According to MEAM (force field), the Mo1 Pt5(010) surface (No. 65) (11.8 Å thick film) has a surface energy per unit area of 2.14 J/m².

According to HISS+SOC, the Bi1 Ga1 Sr1(010) surface (No. 62) (9.7 Å thick film) (remark: doubtful: it includes the strain energy of another functional's geometry) has a surface energy per unit area of 0.65 J/m².

At the DFT-PBEsol level, the Fe1 Ni5(010) surface (No. 65) (15.6 Å thick film) shows a surface energy per unit area of 2.58 J/m².

According to HSEsol, the (001) surface of CaAuAl2 (Cmcm) (14.0 Å film) (remark: doubtful: it includes the strain energy of another functional's geometry) has a surface energy per unit area of 1.51 J/m².

According to HSE12s, the Mo7 Ta1(10-10) surface (No. 166) (3.9 Å thick film) (remark: doubtful: it includes the strain energy of another functional's geometry) has a surface energy per unit area of 3.33 J/m².

At the PET-MAD-S 1.6 (machine-learned potential) level, the Ba1 Be1 H1 P1(11-20) surface (No. 156) (17.9 Å thick film) shows a surface energy per unit area of 0.62 J/m².

According to PET-OMat-S (machine-learned potential), the (100) surface of TiRhSi (Pnma) (6.2 Å film) has a surface energy per unit area of 2.16 J/m².

At the PET-OMat-S (machine-learned potential) level, the C1 Ge3 Si4(100) surface (No. 121) (10.5 Å thick film) shows a surface energy per unit area of 1.28 J/m².

At the DFT-PBEsol level, the (11-20) surface of Pb2SnS2Te (P-3m1) (8.5 Å film) shows a surface energy per unit area of 0.29 J/m².

At the hybrid DFT (HSE06) level, the La2 O6 V1 Zn1(11-20) surface (No. 148) (8.4 Å thick film) shows a surface energy per unit area of 0.85 J/m².

According to DFT (r2SCAN), the Cd1 Hg2 S1 Te2(100) surface (No. 44) (4.5 Å thick film) has a surface energy per unit area of 0.19 J/m².

According to hybrid DFT (HSE06), the Mo9 Ta2(001) surface (No. 2) (13.6 Å thick film) (remark: doubtful: it includes the strain energy of another functional's geometry) has a surface energy per unit area of 3.78 J/m².

At the LDA+SOC level, the (100) surface of CaGa3Al (I4mm) (13.0 Å film) (remark: doubtful: it includes the strain energy of another functional's geometry) shows a surface energy per unit area of 0.87 J/m².

At the WC level, the Ge4 Nb1 W1(100) surface (No. 12) (12.5 Å thick film) (remark: doubtful: it includes the strain energy of another functional's geometry) shows a surface energy per unit area of 1.58 J/m².

According to PET-MAD-S 1.6 (machine-learned potential), the Al1 Ba1 F6 Li1(11-20) surface (No. 149) (10.3 Å thick film) has a surface energy per unit area of 0.60 J/m².

According to PET-OMat-S (machine-learned potential), the (010) surface of YbPd2Si (Pnma) (6.9 Å film) has a surface energy per unit area of 1.63 J/m².

At the DFT (LDA) level, the hexagonal UPt<sub>3</sub>(0001) surface (5.0 Å thick film) (remark: doubtful: it includes the strain energy of another functional's geometry) shows a surface energy per unit area of 1.70 J/m².

At the PET-OMat-S (machine-learned potential) level, the S1 Sc2 Si1(11-20) surface (No. 166) (9.2 Å thick film) shows a surface energy per unit area of 1.24 J/m².

According to PET-MAD-S 1.6 (machine-learned potential), the Na4 Se4 Sn1(001) surface (No. 114) (10.9 Å thick film) has a surface energy per unit area of 0.35 J/m².

According to hybrid DFT (HSE06), the (100) surface of Mg2Pd5Al (Pbam) (10.8 Å film) (remark: doubtful: it includes the strain energy of another functional's geometry) has a surface energy per unit area of 1.51 J/m².

According to DFT-PBEsol, the Hf1 Te4(110) surface (No. 124) (13.8 Å thick film) has a surface energy per unit area of 0.25 J/m².

At the hybrid DFT (HSE06) level, the Ga3 N2 P1(100) surface (No. 44) (10.2 Å thick film) shows a surface energy per unit area of 0.95 J/m².

At the hybrid DFT (HSE06) level, the Au1 Na1 O2(100) surface (No. 63) (3.6 Å thick film) shows a surface energy per unit area of 0.16 J/m².

At the r2SCAN+rVV10 level, the Cr1 F4 Na2(010) surface (No. 14) (18.7 Å thick film) shows a surface energy per unit area of 0.58 J/m².